LC-ωPBE-D3(BJ)/SMD//B3LYP-D4 with no outer waters gives the aqueous conversion of [Cu(NH3)2(H2O)4]²⁺ (octahedral, doublet) to [Cu(NH3)2(H2O)3]²⁺ (square pyramidal, doublet) (balanced by liquid water) (remark: not checked against measurements) a standard Gibbs energy change at 25 °C of 0.5 kJ/mol.

PBE0-D3(BJ)/SMD//B3LYP-D4 with no outer waters predicts that the aqueous conversion of [Co(C3H4N2)(OH)(H2O)4]⁺ (octahedral, quartet, ligand bound by 1 ring N, protonated at ring N) to [Co(C3H4N2)(OH)(H2O)3]⁺ (trigonal bipyramidal, quartet, ligand bound by 1 ring N, protonated at ring N) (balanced by liquid water; ligand, in any protonation state: pyrazole) (remark: not checked against measurements) has a standard Gibbs energy change at 25 °C of 0.2 kJ/mol.